DFT results

zinc blende InP, Si–vacancy complex (Si<sub>In</sub>–V<sub>In</sub>), charge -1, spin 1/2, about C1 symmetry, nucleus: In with 4 P at 2.55 to 2.57 Å, 2.56 Å from the atom with the most spin by HSE (remark: the isotropic part lacks core polarization) => principal ¹¹⁵In hyperfine value (smallest in size) -90.1 MHz, principal ¹¹⁵In hyperfine value (middle in size) -92.7 MHz, principal ¹¹⁵In hyperfine value (largest in size) -98.0 MHz